We ran rigid-ion Morse (force field) on MgZn4O5 in C2/m (under uniaxial strain of +2.25% in the [001] direction) and found that its mean atomic volume is 9 Å^3/atom. We ran PBEsol on InSnTe2 in P4/mmm ((001) biaxial strain, ε = +0.5%) and found that its density of states N(E) averaged over approximately EF ± 0.2 eV is 0.424 states/eV per atom, its Fermi-surface average of vF is 6.036 10⁵ m/s, its elastic strain energy is 0.250 meV per atom and its mean in-plane stress (negative in compression) is 0.504 GPa. We ran PBEsol on a 2D slab of GaCl3 and found that its calculated min. direct gap is 4.009 eV. We ran r2SCAN+D3(BJ) on CdI2 in P4_2/nmc (remark: doubtful) and found that its mean nearest-neighbor separation is 2.807 Å and its c-axis length is 12.77 Å. When Tl3Br2I in P-6m2 (+1% uniaxial strain along [0001]) is calculated with PBEsol (remark: without LO-TO splitting), the ω_max(Γ) is 111 1/cm. When a 2D slab of VOCl (both in-plane lattice constants changed by +1%) is calculated with vdW-DF-C09, the E_vac − EF is 5.4 eV. We ran PET-OMat-S (machine-learned potential) on Ga6AlAs6Sb in Cm ((001) biaxial strain, ε = +1.6%) and found that its mean atomic volume is 25 Å^3/atom. When Cs3BrI2 in C2/m (at 3 GPa) is calculated with PBEsol, the effective mass of electrons is 0.45 m_0. We ran revPBE on HgZnS2 in P3m1 and found that its effective mass of electrons is 0.09 m_0. We ran PW91 on FePt3 in P4/mmm and found that its magnetization M is 0.0 μB/atom. As measured, FePt3 (disordered fcc, Fm-3m) has a saturation moment per atom of 1 μB (disordered by cold working, low temperature). We ran PBEsol on Hf2ZrTiO8 in R3m and found that its calculated energy band gap is 1.9 eV. When CoSi in Pmmn is calculated with PBEsol, the mean atomic volume is 11 Å^3/atom.